Within r2SCAN, cleavage through a sheet of Se on Ru sites in the (0001) plane of Ru in P63/mmc (3.95 Se per nm² or 1 per 4 primitive cells of the plane, neutral cell, cut between atomic planes 2.13 Å apart) (remark: this method missed its lab check) is found to have a segregation energy per Se atom from the bulk to the relaxed fracture surface (negative for an embrittler) of -2.99 eV and a relative change in relaxed work of separation with respect to the pure crystal of -33.0 %.